Simulation summary

With transition-state theory on r2SCAN+rVV10, we obtain for the reaction Ge2H6(g) + Cl* → GeH3* + GeH3Cl(g) (exchange with a surface group; the two bonds swap partners) at a surface Sn atom next to Ge on chlorine-covered germanium (001) 2×1 surface (2.56 nm² supercell) (remark: not checked against measurements; other bonds change too) a log10 of the reaction rate per free site in s⁻¹ from the gas at 1 Torr and 300 °C of -9.3, a log10 of the reaction rate per free site in s⁻¹ from the gas at 1 Torr and 400 °C of -7.5, a log10 of the reaction rate per free site in s⁻¹ from the gas at 1 Torr and 500 °C of -6.1, a log10 k_ads→TS (k in s⁻¹) at 300 °C of -0.1, a log10 k_ads→TS (k in s⁻¹) at 400 °C of 2.0 and a log10 k_ads→TS (k in s⁻¹) at 500 °C of 3.6.